Calculated properties

Q: What does r2SCAN+rVV10 give for the ligand transfer F* + NbCl5 → Cl* + NbFCl4, which hands Cl to a top Zn atom (originally bonded to 5 F) on ZnF2(110) (1.65 nm² cell) (remark: the saddle may be that of another motion)?
A: The Cl-Zn distance at the transition state (a bond that the reaction forms) is 2.40 Å, the Nb-F distance at the transition state (a bond that the reaction forms) is 1.96 Å, the Nb-Cl distance at the transition state (a bond that the reaction breaks) is 3.60 Å and the lower bound on the transition state's imaginary frequency is 30 cm-1.